{"compound": "Ni₃Al", "space_group": "Pm3̄m, #221", "system": "one B atom captured by the Ni monovacancy, B next to 5 Ni", "method": "r2SCAN+rVV10 on rescaled r2SCAN geometries", "remark": "not checked against measurements; run without spin, though r2SCAN would give the crystal moments", "interstitial B–vacancy binding energy without zero-point correction (positive = attractive) [eV]": 0.50, "zero-point-corrected vacancy binding energy E_bind of interstitial B (ZPE from r2SCAN, positive when binding is favorable) [eV]": 0.52}
{"compound": "non-crystalline Al₂O₃ with 7.2 surface OH groups per square nanometer", "system": "reaction [C6H5N]H* + Hf(NMe2)4 → [C6H5N]Hf(NMe2)3* + HNMe2 (Hf(NMe2)4 = tetrakis(dimethylamido)hafnium) at a full inhibitor layer of aniline (bound by aniline + OH* → C6H6N* + H2O; 4.5 per nm²), less one molecule per cell,, 1.11 nm² cell, gas at 10 Pa", "method": "transition-state theory on rev-vdW-DF2//r2SCAN+rVV10", "remark": "not checked against measurements; one patch of a glass that a learned potential made; the slab has a lower form; with estimated vibrations", "Arrhenius activation energy of the reaction from the adsorbed state at 250 °C [eV]": 1.85, "log10(k/s⁻¹) from the adsorbed state at 250 °C": -8.9, "base-10 logarithm of the reverse rate coefficient in s⁻¹ at 250 °C": 9.9, "log10 of the probability of reaction per gas-surface collision at 250 °C": -23.1}
{"compound": "polar orthorhombic (Pca21) ZrO2 with Ge on 6.25% of the cation sites", "system": "(001) film at -3% biaxial strain, one quasi-random Zr30Ge2O64 cell, uniform polarization reversal with the polar and spacer layers swapping roles", "method": "LDA", "remark": "the same calculation in r2SCAN+rVV10 missed its lab check; real films switch at far lower fields", "intrinsic switching field from the maximum slope of the energy path, forward [MV/cm]": 9.4, "Ec,int from the path's maximum slope, backward direction [MV/cm]": 9.4}
{"compound": "GaN", "system": "As_Ga center, neutral, 1e20 defects/cm³, averaged over directions", "method": "HSE06 (partly with r2SCAN force constants) + T-matrix and Boltzmann transport", "remark": "the same calculation in r2SCAN missed its lab check", "thermal conductivity (lattice part, 200 K) [W m-1 K-1]": 174, "thermal conductivity (lattice part, 400 K) [W m-1 K-1]": 91.5, "thermal conductivity (lattice part, 600 K) [W m-1 K-1]": 65.2}
{"compound": "an isolated pair of neutral K and Ba atoms", "system": "lowest electronic state found, head-on collision, by centre-of-mass energy", "method": "scalar-relativistic MP2", "remark": "not checked against measurements", "distance of closest approach at 1 eV [angstrom]": 3.174, "distance of closest approach at 3 eV [angstrom]": 2.482, "distance of closest approach at 10 eV [angstrom]": 1.948, "distance of closest approach at 30 eV [angstrom]": 1.566, "distance of closest approach at 100 eV [angstrom]": 1.187, "distance of closest approach at 300 eV [angstrom]": 0.881}
{"compound": "ZrO₂:Ti (Pca2₁, Ti on 6.25% of cation sites)", "system": "(001) film at 0% biaxial strain, one quasi-random Zr30Ti2O64 cell, uniform polarization reversal with the polar and spacer layers swapping roles", "method": "LDA", "remark": "the same calculation in r2SCAN+rVV10 missed its lab check; real films switch at far lower fields", "intrinsic switching field from the maximum slope of the energy path, forward [MV/cm]": 10.2, "Ec,int from the path's maximum slope, backward direction [MV/cm]": 10.2}
{"compound": "beta-Si₃N₄", "space_group": "P6₃/m, #176", "system": "Ta_Si center, net spin 0 μB at charge +1 and 1 μB at charge 0", "method": "DD-r2SCAN", "remark": "such barriers missed their lab check, and real ones can be far lower", "electron capture barrier from Marcus theory (initial charge state +1) [eV]": 2.21}
{"compound": "t-phase ZrO₂ (P42/nmc) with 3.12% Mg (cation-site basis) and 1.56% compensating O vacancies (O-site basis)", "system": "clamped to the polar phase's (001) plane at -3% biaxial strain, in its own lowest orientation, one quasi-random Zr31MgO63 cell", "method": "r2SCAN+rVV10", "remark": "not checked against measurements", "pseudocubic short-axis length [angstrom]": 4.907, "intermediate pseudocubic lattice parameter [angstrom]": 5.103, "long-axis lattice parameter of the pseudocubic cell [angstrom]": 5.227}
{"compound": "Ni₃Sb", "space_group": "Pmmn, #59", "system": "with the a axis shorter than b", "method": "r2SCAN + Boltzmann transport", "remark": "this method missed its lab check", "ρa(373 K), phonon-limited [micro-ohm cm]": 11.4, "phonon-limited electrical resistivity along b at 373 K [micro-ohm cm]": 19.3, "ρph along the c axis at 373 K [micro-ohm cm]": 14.8, "average electrical resistivity over crystal directions at 373 K, phonon scattering only [micro-ohm cm]": 14.5}
{"compound": "amorphous InGaZnO₄ generated with a cooling rate of 270 K/ps", "system": "O atom (neighbours Zn at 1.92 Å (which has 4 O), Zn at 1.97 Å (5 O), Zn at 2.07 Å (5 O), In at 2.13 Å (5 O); 2.47 Å from the defect) at interstitial H (charge 0; as H on metal; nearest metals Zn at 1.8 Å, Ga at 2.0 Å, Zn at 2.7 Å, In at 3.1 Å and Ga at 3.1 Å)", "method": "r²SCAN", "remark": "a learned potential made the glass; the structure isn't a minimum in HSE06; this form is never the stable one in HSE06", "one-third of the trace of the ¹⁷O hyperfine tensor [MHz]": -24.0, "smallest-magnitude ¹⁷O A-tensor principal component [MHz]": -9.3, "¹⁷O hyperfine coupling Ayy (intermediate-magnitude principal value) [MHz]": -9.6, "principal ¹⁷O HFCC (largest in magnitude) [MHz]": -53.0}
{"compound": "the gas-phase ion-pair formation e⁻ + PdO → Pd⁺ + O⁻ + e⁻", "method": "B2GP-PLYP-D3(BJ)//ωB97X-D3(BJ)", "remark": "not checked against measurements; includes a large, rough spin-orbit shift", "thermodynamic threshold energy at 0 K [eV]": 8.99}
{"compound": "3-layer stack of InSe in AbbA CaaC AccA stacking", "system": "sites lettered from the bottom, anions in capitals", "method": "optB86b-vdW", "remark": "not checked against measurements", "a (fixed at the monolayer value) [angstrom]": 4.022, "interlayer binding energy per unit area per interface [meV/Å^2]": 18.67, "potential step (top vacuum minus bottom vacuum) [mV]": 6.9, "2D electric polarization along the upward surface normal [pC/m]": 0.061}
{"compound": "reaction cyclo[CH(SiCl)CHCHCHCH]* → cyclo[CH(Si)CHCHCHCH]* + Cl* on Si-terminated C49-TiSi2(021) (axes a < c < b)", "method": "r2SCAN+rVV10//rev-vdW-DF2", "remark": "the same calculation in rev-vdW-DF2 missed its lab check", "intrinsic activation energy of the surface step, from the adsorbed reactant [eV]": 0.70}
{"compound": "single Cu adatom at a close-packed step on Cu(100) with Ni in every other edge site", "method": "transition-state theory on r2SCAN+rVV10", "remark": "this method missed its lab check on barriers; the added element's arrangement is assumed", "hop frequency per pathway on the terrace at 25 °C [s⁻¹]": 93, "hop frequency per pathway on the terrace at 100 °C [s⁻¹]": 13000, "hop frequency per pathway on the terrace at 250 °C [s⁻¹]": 3.4e+06, "hop frequency per pathway on the terrace at 400 °C [s⁻¹]": 7.6e+07}
{"compound": "the reaction Rh(acac)3* → Rh(acac)2* + acac* on Rh(111) precovered with 2.5 CH3 per nm²", "system": "1.57 nm² cell, acac: acetylacetonate", "method": "r2SCAN+rVV10//rev-vdW-DF2", "remark": "the same calculation in rev-vdW-DF2 missed its lab check on clean surfaces' barriers; the layer rearranges into a higher form than its reference, and a lower one may exist; the search may have missed a lower arrangement of the layer; DFT didn't follow the whole path; the saddle is mainly another motion than the bond's breaking; the slab's lower magnetic state isn't used; the clean surface's value is doubtful", "transition-state energy relative to that on the clean surface, both referenced to the gas phase [eV]": 0.65}
{"compound": "one Sc atom on free-standing pristine monolayer 1T-PtSe2", "method": "RPBE on r2SCAN+rVV10 geometries", "remark": "not checked against measurements; may not be converged", "penetration barrier through the sheet from the most stable site [eV]": 1.79}